Computed values

the gas-phase reaction NH3 + SiH(OSiH3)3 → H2 + Si(NH2)(OSiH3)3 (second reactant: a molecular model of a hydride; surface modeled: silica) was studied in ωB97X-D3(BJ), where its H-N distance (reacting bond in the first reactant) equals 1.01 Å, its H-N Mayer bond order (reacting bond in the first reactant) equals 1.00, its Si-H distance (reacting bond in the second reactant) equals 1.47 Å, its Si-H Mayer bond order (reacting bond in the second reactant) equals 0.97 and its Hirshfeld charge on the Si at the reaction site in the second reactant equals 0.56 e. the reaction CH₂C(O)CHC(CH₂)O* + O* → CH₂C(O)CHC(CH)O* + OH* on the Mo(321) surface was studied in rev-vdW-DF2, where its C-H distance in the transition state (breaking bond) equals 1.63 Å, its H-O distance in the transition state (forming bond) equals 1.10 Å, its magnitude of the transition state's imaginary frequency (rigid slab) equals 429 cm-1, its net Bader charge on the adsorbate in the transition state equals -2.90 e and its zero-point correction to the forward barrier equals -0.15 eV. a threefold-coordinated C atom (Si_3≡C•) near the interface of SiO₂ on polar 4H-SiC faces (0.8 Å into the 4H-SiC from interface 2, the C face, (000-1), of 4H-SiC against SiO2, total charge 0, reaction: C• + H2 → C-H + H) was studied in RPBE (remark: one path at one site in one model; the H2 is bound to the site; the released atom ends up bonded, not free; the start is hardly a minimum; the same calculation in HSE06 missed its lab check), where its energy of the initial state relative to the neutral dangling bond alone and H2 in the gas equals 1.52 eV. Within PBE0-D3(BJ) on r²SCAN+rVV10 geometries, the reaction Si-N + H2O → Si-OH + H-N of one molecule with one Si-N bond in amorphous silicon nitride with excess silicon and 13 at.% incorporated H (SiN:H, simulated as Si₅₂N₅₆H₁₆) (one representative bond, d(Si–N) = 1.71 Å, forming ∠Si–N–Si = 105° and 117°, attacked Si bound to 4 N, leaving N to 3 Si) (remark: barely checked against measurements; the glass is a bond-switching model; probably about 0.2 eV too low, to judge by coupled cluster on molecules; the attacked bond doesn't fully break) is found to have a transition-state energy (relative to the free gas and the empty glass) of 1.41 eV and an activation barrier (from the molecule's lowest state beside the bond) of 1.89 eV. Within HSE06-D3(BJ)//r²SCAN+rVV10, the reaction O-[C4H12NSi]* + MoCl5 → O-MoCl4* + [C4H12NSi]Cl at a full inhibitor layer of bis(dimethylamino)dimethylsilane (bound by SiMe2(NMe2)2 + H* → SiC4H12N* + C2H7N; 1.4 per nm²) on Cu₂O(100) surface bearing 5.6 bridging OH groups per nm², representing the native oxide of copper (A = 1.43 nm² per cell) (remark: not checked against measurements; its electronic state is in doubt) is found to have an activation barrier (from the adsorbed state) of 2.31 eV, a reaction energy (from the separated reactants to the adsorbed products) of -1.26 eV and a reaction energy (from the separated reactants to the separated products) of -1.47 eV. An O atom (bonded to 2 In and 1 Ga at 1.89 to 2.24 Å) in amorphous mixed oxide of indium, gallium and zinc in the atomic proportions 3:1:1 (defect-free, melt-quenched sample 1) was studied in HSE06 on r²SCAN geometries (remark: such values missed their lab check; a learned potential made the glass), where its quadrupole coupling C_Q of ¹⁷O equals 4.15 MHz. Within rev-vdW-DF2, the band of the Si-I stretch of I bonded to Si (mixed with the skeletal bend at SiH2 bonded to I and O; one mode per cell) at the reacting site after the step O-H* + SiH2I2 → O-SiH2I* + HI on SiO₂ (amorphous, surface OH: 4.1 nm⁻²) (in-plane cell area of 1.5 nm²) (remark: one small patch, and a learned potential made the glass; the product may have lower forms) is found to have a mean length of the stretching bonds of 2.479 Å. the reaction CH3CH(CH3)CHC(CH3)CH3* → CH3C(CH3)CHC(CH3)CH3* + H* on Ru(10-11) was studied in harmonic transition-state theory on RPBE//rev-vdW-DF2, where its log10 of the backward rate constant in s⁻¹ (300 °C, per site at unit coverages) equals 8.9 and its log10 of the reaction probability per collision from the gas (300 °C) equals -11.9.